{"compound": "PtSTe", "space_group": "P63mc", "system": "sheet, 1 layer", "method": "PBE+D3(BJ)", "average nearest-neighbor distance ⟨d_NN⟩ [Å]": 2.530, "geometric thickness (center to center of the outermost atoms) [Å]": 3.149, "a-axis length [Å]": 3.535}
{"compound": "Fe4Co", "space_group": "C2/m", "system": "(100)-oriented surface, 10.5 Å slab", "method": "GGA-PBEsol", "remark": "doubtful", "average nearest-neighbor distance ⟨d_NN⟩ [Å]": 2.355, "film thickness (nucleus to nucleus) [Å]": 9.526, "minimum nearest-neighbour distance [Å]": 2.311}
{"compound": "Cu3Ni", "system": "thin (111)-oriented layer, roughly 8 Å in thickness, outermost Cu sites occupied by Pt", "method": "GGA-PBEsol", "average nearest-neighbor distance ⟨d_NN⟩ [Å]": 2.488, "geometric thickness (center to center of the outermost atoms) [Å]": 6.431, "separation between a replacement atom and the closest atom in the rest of the thin film [Å]": 2.503}
{"compound": "CoGe", "system": "(100) film, about 11 Å thick, with Pt for the outermost Co", "method": "GGA-PBEsol", "average nearest-neighbor distance ⟨d_NN⟩ [Å]": 2.361, "geometric thickness (center to center of the outermost atoms) [Å]": 10.38, "separation between a replacement atom and the closest atom in the rest of the thin film [Å]": 2.409}
{"compound": "ZrGa3", "space_group": "I4/mmm", "system": "(100) surface, 5.8 Å film", "method": "GGA-PBEsol", "average nearest-neighbor distance ⟨d_NN⟩ [Å]": 2.725, "film thickness (nucleus to nucleus) [Å]": 3.908, "minimum nearest-neighbour distance [Å]": 2.709}
{"compound": "VTaC2", "space_group": "P4/mmm", "system": "(110)-oriented surface, 6.5 Å slab", "method": "GGA-PBE", "average nearest-neighbor distance ⟨d_NN⟩ [Å]": 2.098, "film thickness (nucleus to nucleus) [Å]": 4.498, "minimum nearest-neighbour distance [Å]": 1.980}
{"compound": "As2Se3", "space_group": "C2/m", "system": "nanosheet, layer count 1", "method": "PBE+D3(BJ)", "average nearest-neighbor distance ⟨d_NN⟩ [Å]": 2.528, "geometric thickness (center to center of the outermost atoms) [Å]": 5.742, "a-axis length [Å]": 3.732, "unit-cell parameter b [Å]": 9.392}
{"compound": "IrO2", "system": "(100) film, about 11 Å thick, with S for the outermost O", "method": "GGA-PBE", "average nearest-neighbor distance ⟨d_NN⟩ [Å]": 2.013, "geometric thickness (center to center of the outermost atoms) [Å]": 11.95, "separation between a replacement atom and the closest atom in the rest of the thin film [Å]": 2.183}
{"compound": "Ni3Fe", "system": "(111) film, about 8 Å thick, with Pt for the outermost Ni", "method": "GGA-PBEsol", "average nearest-neighbor distance ⟨d_NN⟩ [Å]": 2.454, "geometric thickness (center to center of the outermost atoms) [Å]": 6.410, "separation between a replacement atom and the closest atom in the rest of the thin film [Å]": 2.468}
{"compound": "CdO", "system": "thin (10-10)-oriented layer, roughly 12 Å in thickness, outermost Cd sites occupied by Ni", "method": "DFT-LDA", "average nearest-neighbor distance ⟨d_NN⟩ [Å]": 2.021, "geometric thickness (center to center of the outermost atoms) [Å]": 9.438, "separation between a replacement atom and the closest atom in the rest of the thin film [Å]": 1.792}
{"compound": "CuPt-ordered Ga2PAs", "system": "(11-20)-oriented surface, 5.9 Å slab", "method": "r²SCAN", "average nearest-neighbor distance ⟨d_NN⟩ [Å]": 2.364, "film thickness (nucleus to nucleus) [Å]": 4.486, "minimum nearest-neighbour distance [Å]": 2.318}
{"compound": "Pb3SnO4", "space_group": "Pm", "system": "nanosheet, layer count 1", "method": "PBE+D3(BJ)", "average nearest-neighbor distance ⟨d_NN⟩ [Å]": 2.211, "geometric thickness (center to center of the outermost atoms) [Å]": 2.782, "a-axis length [Å]": 4.698, "unit-cell parameter b [Å]": 5.599}
{"compound": "B2 ScAg", "space_group": "Pm-3m", "system": "(110)-oriented surface, 12.0 Å slab", "method": "GGA-PBEsol", "average nearest-neighbor distance ⟨d_NN⟩ [Å]": 2.859, "film thickness (nucleus to nucleus) [Å]": 9.580, "minimum nearest-neighbour distance [Å]": 2.798}
{"compound": "M-type LuTaO4", "system": "(010)-oriented surface, 16.3 Å slab", "method": "GGA-PBE", "average nearest-neighbor distance ⟨d_NN⟩ [Å]": 1.939, "film thickness (nucleus to nucleus) [Å]": 15.54, "minimum nearest-neighbour distance [Å]": 1.858}
{"compound": "Cu2GaAlO4", "space_group": "P-3m1", "system": "(10-10)-oriented surface, 10.1 Å slab", "method": "GGA-PBEsol", "average nearest-neighbor distance ⟨d_NN⟩ [Å]": 1.862, "film thickness (nucleus to nucleus) [Å]": 9.464, "minimum nearest-neighbour distance [Å]": 1.826}
{"compound": "VW2Si6", "space_group": "Immm", "system": "(001) surface, 9.5 Å film", "method": "GGA-PBEsol", "average nearest-neighbor distance ⟨d_NN⟩ [Å]": 2.537, "film thickness (nucleus to nucleus) [Å]": 7.799, "minimum nearest-neighbour distance [Å]": 2.499}